{"formula": "In2O3 (Ia-3) with Se on 6.25% of the In sites (1.9×10²¹ cm⁻³)", "case": "periodic array of neutral dopants, site beside 6 O, at the undoped r2SCAN lattice, site symmetry 1, no spin-orbit coupling", "xc": "TASK on r2SCAN geometries", "remark": "not checked against measurements; another form is close in energy, and other methods may prefer it", "computed mean energy of the second-lowest impurity band in the gap above the valence band edge [eV]": 0.65, "computed lower edge of the second-lowest in-gap impurity band relative to the valence band maximum [eV]": 0.44, "computed upper edge of the second-lowest dopant-induced band in the band gap above the valence-band maximum [eV]": 0.70, "filling of the second-lowest impurity band in the gap [%]": 100, "fraction on the selenium atom of the second-lowest impurity band in the gap [%]": 15, "share of the second-lowest impurity band in the gap residing on Se's neighboring atoms [%]": 67}
{"formula": "Tl-doped 4H-SiC (P6₃mc, 3.0×10²¹ cm⁻³, 6.25% of C sites substituted)", "case": "dopants: neutral and periodic, site: hexagonal, neighbors: 4 Si, lattice: undoped r2SCAN, site symmetry: 3m, SOC: off", "xc": "TASK on r2SCAN geometries", "remark": "not checked against measurements; the structure may be peculiar to so small a cell; another form is close in energy, and other methods may prefer it", "computed mean energy of the second-lowest impurity band in the gap above the valence band edge [eV]": 1.87, "computed lower edge of the second-lowest in-gap impurity band relative to the valence band maximum [eV]": 1.47, "computed upper edge of the second-lowest dopant-induced band in the band gap above the valence-band maximum [eV]": 2.17, "filling of the second-lowest impurity band in the gap [%]": 100, "fraction on the thallium atom of the second-lowest impurity band in the gap [%]": 32, "share of the second-lowest impurity band in the gap residing on Tl's neighboring atoms [%]": 24}